Formula & Space group & System & Method & Remark & Highest zone-center phonon frequency [cm-1] \\
\hline
Al$_{2}$B$_{2}$PAs$_{3}$ & No. 8 & - & MACE-MPA-0 (machine-learned potential) & without LO-TO splitting & 432 \\
Cd$_{2}$Sn$_{2}$As$_{2}$BiSb & No. 5 & under uniaxial strain of +1.2% in the [100] direction & DFT (PBEsol) & without LO-TO splitting & 199 \\
Hf$_{2}$CoN & No. 63 & under uniaxial strain of -0.8% in the [010] direction & DFT (PBEsol) & without LO-TO splitting & 510 \\
CdPt$_{5}$As & No. 123 & - & r2SCAN meta-GGA & without LO-TO splitting & 226 \\